First-principles data

We ran MACE-MPA-0+D3(BJ) (machine-learned potential) on a neutral Sn vacancy (site 2 of 2) in ZrSn4Se10 [P-3m1] (45-atom cell, from the pure elements) and found that its formation energy is 4.11 eV.
When ZrPo [P6_3/mmc] is calculated with hybrid DFT (HSE06), the N(E) within ~0.2 eV of E_F is 0.261 states/eV per atom.
When Ba3SiS5 [P-43m] is calculated with PBEsol+D4, the enthalpy of formation is -1.78 eV/atom.
We ran DFT (PBEsol) on the Pd-Ni compound PdNi6 [R-3m] and found that its lowest zone-center optical phonon frequency (negative if imaginary) is 61.20 cm-1.
We ran MACE-MPA-0 (machine-learned potential) on a (110) slab of Co-Pd-Ni compound Co2PdNi2 [I4/mmm] (7.2 Å film) and found that its surface energy is 2.03 J/m^2.
When a V_Na^× center (6-fold site) in sodium barium nitride Na16Ba6N [Im-3m] (46-atom cell) is calculated with DFT (PBEsol), the N(E) within ~0.4 eV of E_F is 0.825 states/eV per atom.
We ran MACE-MPA-0 (machine-learned potential) on the Mo-Rh-Co-Ni compound Mo4Rh8Co3Ni [Cm] and found that its Hill shear modulus is 132.7 GPa, its Hill-averaged Young's modulus is 343.1 GPa, its largest normal-mode wavenumber at the simulation cell's Brillouin-zone center is 240.3 cm-1, its mixing enthalpy with respect to Amm2 MoRh2Co and Amm2 MoRh2Ni is -2.536 meV atom⁻¹, its ν_H is 0.293 and its longitudinal wave velocity of the polycrystalline aggregate is 6.416 km/s.
When a Sc_Nb center in barium strontium niobium oxide Ba3SrNb2O9 [P-3m1] (1 in 4) is calculated with DFT (r2SCAN), the net spin magnetic moment per cell is 2 μ_B and the maximum site-projected spin moment is 0.551 μ_B.
We ran HISS on a Br_O center in zircon-type BiVO4 (1 in 24) and found that its theoretical widest DOS gap near the Fermi level E_F is 3.441 eV, its theoretical HOMO-LUMO energy gap ΔE_HL is 3.441 eV, its net spin magnetic moment per cell is 1 μ_B and its maximum site-projected spin moment is 0.735 μ_B.
We ran SG4 on a V_Al^× center (6-fold site) in Rh-Al compound Rh2Al3 [P-3m1] (30-atom cell) and found that its N(E) within ~0.4 eV of E_F is 0.510 states/eV per atom.
When the magnesium yttrium silicide Mg2YSi2 [P2/m] is calculated with DFT (PBEsol), the N(E) within ~0.4 eV of E_F is 0.343 states/eV per atom.
When a (001) slab of Nb-Ni compound NbNi2 [I4/mmm] (15.6 Å film) is calculated with r²SCAN+rVV10 (remark: doubtful: the average over energy may be far from the value at the Fermi level itself, and can even change the other way), the N(E) within ~0.2 eV of E_F is 0.683 states/eV per atom.
When the Cu2HfSe2Te (110) surface [C2/m] (11.5 Å film) is calculated with PET-OMat-S (machine-learned potential), the surface energy is 0.46 J/m^2.
We ran DFT-LDA on Ba2Ir3O8 [C2/m] (remark: doubtful: the average over energy may be far from the value at the Fermi level itself, and can even change the other way) and found that its N(E) within ~0.4 eV of E_F is 0.467 states/eV per atom.
We ran hybrid DFT (HSE06) on the Pd-Sn-Bi compound Pd9Sn2Bi [P4/mmm] and found that its N(E) within ~0.4 eV of E_F is 0.269 states/eV per atom, its Hill shear modulus is 55.10 GPa, its Hill-averaged Young's modulus is 147.7 GPa, its elastic tensor component C11 is 213.5 GPa, its elastic tensor component C12 is 121.3 GPa and its elastic tensor component C13 is 125.9 GPa.
When a S_Au^× center in AuHS [Aem2] (48-atom cell) is calculated with TASK (remark: doubtful), the net spin magnetic moment per cell is 0.107 μ_B and the maximum site-projected spin moment is 0.029 μ_B.